Computed values

[r2SCAN+rVV10] otherwise H-covered Si(001)-2×1, gain peak (mostly the antisymmetric stretch of H bonded to B and Si) in the infrared difference spectrum (after less before, reacting groups only, field normal to the surface, 20 cm-1 line width) of the step B2H6(g) → BH3* + BH3(g) (at the two atoms of one dimer (bare Si and bare Ge)), 2.4 nm² cell (remark: not checked against measurements; the product may have lower forms): gain in integrated IR intensity per cell, taken as that of one line of matching height = 3.4 km/mol